Calculated properties

## CuS2 (copper disulphide) (Pnnm, No. 58)
RPBE results
remark: not checked against measurements
product ρλ of resistivity and mean free path (constant mean free path, along a): 10.0 ×10⁻¹⁶ Ω m²
product ρλ of resistivity and mean free path (constant mean free path, along b): 15.7 ×10⁻¹⁶ Ω m²
product ρλ of resistivity and mean free path (constant mean free path, along c): 14.0 ×10⁻¹⁶ Ω m²
product ρλ of resistivity and mean free path (constant mean free path, averaged over directions): 12.8 ×10⁻¹⁶ Ω m²

## CaAuAl (Pnma, No. 62), r2SCAN structure, axes b < a < c
r²SCAN + SOC results
product ρλ of resistivity and mean free path (constant mean free path, along a): 29.9 ×10⁻¹⁶ Ω m²
product ρλ of resistivity and mean free path (constant mean free path, along b): 16.8 ×10⁻¹⁶ Ω m²
product ρλ of resistivity and mean free path (constant mean free path, along c): 21.5 ×10⁻¹⁶ Ω m²
product ρλ of resistivity and mean free path (constant mean free path, from the conductivity's mean over directions): 21.5 ×10⁻¹⁶ Ω m²

## Ca5Ir (Pnma, No. 62), r2SCAN structure, axes c < a < b
DFT-PBEsol results
product ρλ of resistivity and mean free path (constant mean free path, along a): 31.9 ×10⁻¹⁶ Ω m²
product ρλ of resistivity and mean free path (constant mean free path, along b): 32.0 ×10⁻¹⁶ Ω m²
product ρλ of resistivity and mean free path (constant mean free path, along c): 29.9 ×10⁻¹⁶ Ω m²
product ρλ of resistivity and mean free path (constant mean free path, from the conductivity's mean over directions): 31.2 ×10⁻¹⁶ Ω m²

## SrMgPt (Pnma, No. 62), r2SCAN structure, axes b < a < c
DFT-HSE06 results
product ρλ of resistivity and mean free path (constant mean free path, along a): 24.2 ×10⁻¹⁶ Ω m²
product ρλ of resistivity and mean free path (constant mean free path, along b): 18.5 ×10⁻¹⁶ Ω m²
product ρλ of resistivity and mean free path (constant mean free path, along c): 25.1 ×10⁻¹⁶ Ω m²
product ρλ of resistivity and mean free path (constant mean free path, from the conductivity's mean over directions): 22.2 ×10⁻¹⁶ Ω m²

## PtSn4-type IrSn4, r2SCAN structure, axes c < a < b
DFT-PBEsol results
product ρλ of resistivity and mean free path (constant mean free path, along a): 17.3 ×10⁻¹⁶ Ω m²
product ρλ of resistivity and mean free path (constant mean free path, along b): 22.2 ×10⁻¹⁶ Ω m²
product ρλ of resistivity and mean free path (constant mean free path, along c): 18.1 ×10⁻¹⁶ Ω m²
product ρλ of resistivity and mean free path (constant mean free path, from the conductivity's mean over directions): 18.9 ×10⁻¹⁶ Ω m²

## Cu2Mo3Se4 (P-1, No. 2), r2SCAN structure, axes a < b < c
DFT-PBEsol results
product ρλ of resistivity and mean free path (constant mean free path, from the conductivity's mean over directions): 71.8 ×10⁻¹⁶ Ω m²

## ZrMoP (P-62m), r2SCAN structure
DFT-PBEsol results
product ρλ of resistivity and mean free path (constant mean free path, along a): 39.4 ×10⁻¹⁶ Ω m²
product ρλ of resistivity and mean free path (constant mean free path, along c): 18.2 ×10⁻¹⁶ Ω m²
product ρλ of resistivity and mean free path (constant mean free path, from the conductivity's mean over directions): 28.4 ×10⁻¹⁶ Ω m²

## C15 ZrMo2
DFT-HSE06 results
remark: not checked against measurements
product ρλ of resistivity and mean free path (constant mean free path): 12.9 ×10⁻¹⁶ Ω m²